Simulation summary

[r²SCAN+rVV10] MgAl2O3(TeO3) (space group R-3): bulk modulus B = 70 GPa
[r²SCAN] Cs2AgYI6 (space group Fm-3m): enthalpy of formation = -1.45 eV/atom